Calculated properties

1. Sr2TiO(PO4)2 [Cc], Li at the Sr position, 4a position with (x, y, z) = (0, 0.38, 0.5): HSE (remark: further charges may be stable) (0/-1) charge transition level above the VBM 0.75 eV, (0/-1) charge transition level below the CBM 3.79 eV
2. BiPS4 [Ibca], O on S's site, site 16f at 0.24 0.17 0.09: r2SCAN+rVV10 with HSE06 band edges (+2/0) charge transition level above the VBM 0.88 eV, (+2/0) charge transition level below the CBM 1.41 eV
3. RbMoO3(IO3) (rubidium molybdenyl iodate) [Pna2_1], Ba at the Rb position: r2SCAN with HSE06 band edges (remark: further charges may be stable) (+1/0) charge transition level above the VBM 2.90 eV, (+1/0) charge transition level below the CBM 0.86 eV
4. TaCrSi [P-62m], (11-20) slab, Cr-terminated, with 2 Ta beneath and, on the other side, terminated by 2 Cr, with 3 Si beneath: r²SCAN surface energy averaged over both terminations 3.23 J m-2, directionally averaged mean tensile surface stress f 0.5 N/m
5. tetragonal zircon bismuth vanadate, (101) slab, Bi-terminated, with 2 O beneath, from the bulk band edges: r²SCAN VBM depth below vacuum 6.11 eV
6. Sn7GeO16 [Immm], (110) slab, terminated by 4 O, with 4 Sn beneath, from the bulk band edges: HSE VBM depth below vacuum 9.29 eV
7. monoclinic zirconia, Cl-O pair (Cl_O–O_i): HSE binding energy E_b (energy released on pairing) for Cl_O^{•} + O_i^{×} -> (Cl_O-O_i)^{•} 0.26 eV, binding energy E_b (energy released on pairing) for Cl_O^{•} + O_i′′ -> (Cl_O-O_i)′ 0.98 eV, binding energy E_b (energy released on pairing) for Cl_O^{×} + O_i′′ -> (Cl_O-O_i)′′ 0.74 eV
8. Cs2KVF6 [R-3m], (01-12) slab, terminated by a half layer of Cs, with F beneath, from the bulk band edges: HSE VBM depth below vacuum 4.26 eV